First-principles data

r²SCAN+rVV10 predicts that Ge4SeTe3 (Pmc21, orthorhombic) (+3% equibiaxial strain in (001)) has an elastic strain energy of 13.70 meV atom⁻¹ and a mean biaxial stress (tension positive) of 2.610 GPa. r²SCAN+D3(BJ) gives cinnabar (mercury sulfide) (P3221, trigonal) (+0.75% equibiaxial strain in (11-20)) an elastic strain energy of 0.366 meV atom⁻¹ and a mean biaxial stress (tension positive) of 0.372 GPa. PET-OMat-S+D3(BJ) (machine-learned potential) gives RbLiSe (P4/nmm) (+1.2% uniaxial strain along [100]) an elastic strain energy of 0.421 meV atom⁻¹ and a uniaxial normal stress (compression negative) of 0.443 GPa. DFT-r2SCAN gives A15 triniobium tin (Pm-3n, cubic) (+1% equibiaxial strain in (001)) (remark: doubtful) an elastic strain energy of -1.451 meV atom⁻¹. DFT-r2SCAN gives Y6CoBiSb (P-6) (+1% biaxial strain in the (10-10) plane) an elastic strain energy of 1.623 meV atom⁻¹ and a mean biaxial stress (tension positive) of 0.825 GPa. GAM gives SrPbCu4O6 (C2/m, monoclinic) (-4.5% [100] uniaxial strain, lateral dimensions fixed) an elastic strain energy of 22.73 meV atom⁻¹ and a uniaxial normal stress (compression negative) of -11.52 GPa. EAM (force field) gives MgTiAg4 (Cmmm, orthorhombic) (-0.75% [100] uniaxial strain) (remark: doubtful: it relaxed to a cell whose proportions differ from the given one's by over 8%) an elastic strain energy of 0.182 meV atom⁻¹ and a uniaxial normal stress (compression negative) of -0.410 GPa. PET-OMat-S (machine-learned potential) predicts that WCo7 (Fm-3m, cubic) (-1% equibiaxial strain in (001)) has an elastic strain energy of 1.843 meV atom⁻¹ and a mean biaxial stress (tension positive) of -2.682 GPa. PET-OMAD-S (machine-learned potential) predicts that La2CuSn6 (Amm2, orthorhombic) (+1% equibiaxial strain in (001)) has an elastic strain energy of 1.823 meV atom⁻¹ and a mean biaxial stress (tension positive) of 1.054 GPa. Stillinger-Weber (force field) gives Hg2Zn3S2Te3 (R3m, rhombohedral) (-3% [1-100] uniaxial strain) an elastic strain energy of 5.259 meV atom⁻¹ and a uniaxial normal stress (compression negative) of -2.133 GPa. PET-OMat-S (machine-learned potential) gives MnCo4Ga3 (Pmmm, orthorhombic) (+1.6% equibiaxial strain in (100)) an elastic strain energy of 3.282 meV atom⁻¹ and a mean biaxial stress (tension positive) of 2.766 GPa. PET-OMat-S (machine-learned potential) predicts that TiNb2Si2 (P4/mbm, tetragonal) (-0.75% equibiaxial strain in (001)) has an elastic strain energy of 1.819 meV atom⁻¹ and a mean biaxial stress (tension positive) of -2.487 GPa. PET-OMat-S (machine-learned potential) predicts that HfZr6In (Amm2) (+1.6% uniaxial strain along [001], other dimensions held) has an elastic strain energy of 2.485 meV atom⁻¹ and a uniaxial normal stress (compression negative) of 2.165 GPa. r²SCAN+D3(BJ) gives Hf2Sn3S2Se8 (P3m1, trigonal) (+4.5% (0001) biaxial strain, out-of-plane dimension fixed) (remark: doubtful: two programs disagree under rev-vdW-DF2) an elastic strain energy of 43.24 meV atom⁻¹. DFT-r2SCAN gives PbHfS3 (R3c, rhombohedral) (-2.4% (0001) biaxial strain, out-of-plane dimension fixed) (remark: doubtful: two programs disagree under PBEsol) an elastic strain energy of 18.93 meV atom⁻¹. DFT-r2SCAN gives strontium digallide (P6/mmm, hexagonal) (+4.5% [1-100] uniaxial strain, lateral dimensions fixed) (remark: doubtful) an elastic strain energy of 18.11 meV atom⁻¹.